Mg₂In (space group Pnma)
functional: DFT (PBEsol)
volume per atom: 22 Å3/atom

AgSb₂Se₃Br (space group C2/m)
functional: r²SCAN, of the electrons alone, at long wavelengths
n_max − n_min: 1.444
refractive index: 3.691

LaIrSi2 (space group Cmcm)
functional: r²SCAN+rVV10
net spin moment: 0.0 μ_B/atom

Cs₂VSbO₆ (space group P2₁/m)
functional: r2SCAN meta-GGA
crystal density: 4.60 g/cm^3
energy relative to competing phases: -9 meV atom⁻¹
energy of cohesion: 4.74 eV atom⁻¹

TeICl (space group P21/m)
functional: r²SCAN+D4
electric field gradient Vzz at the I site: 105.79 10²¹ V/m²
EFG asymmetry parameter η at I: 0.03
highest ν_NQR(¹²⁷I): 527.9 MHz

K2(BF4)F (space group P21/c)
functional: HSE06 hybrid DFT
calculated direct band gap: 8.28 eV

Na2Te (space group Fm-3m)
functional: PBEsol, with the gap widened to HSE06's
ion-clamped dielectric constant (Eg increased to the HSE06 value): 3.9
static dielectric constant ε0 with a scissor correction to the HSE06 gap: 7.0

BaSrTi2O6 (space group R3m)
functional: r²SCAN, static, by perturbation theory
static powder d_eff: 12.85 pm/V
largest static nonlinear optical coefficient d for parallel polarisations: 19.72 pm/V